tetragonal terbium digermanate [P4_12_12, No. 92] was studied in DFT-HSE06 (remark: 4f levels left out), where its theoretical least direct gap equals 5.78 eV and its theoretical band gap with spin-orbit coupling equals 5.76 eV.

Within r2SCAN+rVV10, a (21-30)-oriented aluminium nitride surface is found to have a surface energy of 2.7 J/m².

tetragonal CsPt4Ga3 [P4/mmm, No. 123] (face: (0 0 1)) was studied in r2SCAN+rVV10, where its share of the equilibrium shape on {001} equals 46 %.

cubic K2BiPaO6 [Fm-3m, No. 225] was studied in DFT-r2SCAN, where its energy to give off O2 equals 1.41 eV per molecule and its mass that the first step gives off as O2 equals 2.6 %.

cubic ordered AcAs0.25P0.75 [Pm-3m, No. 221] was studied in DFT-HSE06, where its theoretical band gap equals 0.5 eV.

orthorhombic TaMoB [Fmmm, No. 69] was studied in DFT-r2SCAN, where its density equals 12.40 g/cm³, its energy above competing phases equals 177 meV/atom, its cohesive energy equals 7.06 eV/atom and its states at Fermi level equals 0.25 per eV per atom.

triclinic Sn2(OH)Cl2F3 [P1, No. 1] was studied in DFT-HSE06, where its theoretical band gap equals 4.2 eV.

Within r2SCAN+rVV10, wurtzite-derived Mg2PN3 is found to have a formation energy of -1.2 eV per atom.

rhombohedral barium nickel trioxide [R-3m, No. 166] was studied in r2SCAN+U, where its density equals 6.38 g/cm³ and its states at Fermi level equals 0.523 per eV per atom.

Within DFT-r2SCAN, LaUS2 [P4/nmm] is found to have a volume of 24 Å³ per atom.

tetragonal BaCu2O4 [P4/mnc, No. 128] was studied in DFT-HSE06, where its theoretical band gap equals 2.8 eV.

orthorhombic ordered In0.5Al0.5Se [Pnma, No. 62] was studied in r2SCAN+rVV10, where its net magnetic moment equals 0.0 μB per atom.